Simulation summary

## PrSbO4 (space group P21/c), at 600 K
r²SCAN results
phonon frequency below which 50% of the heat is carried for a grain size of 100 nm: 74 cm^-1
phonon frequency below which 90% of the heat is carried for a grain size of 100 nm: 356 cm^-1

## scheelite-type CaZnF4
r²SCAN results
highest polar longitudinal optical phonon frequency: 523 cm^-1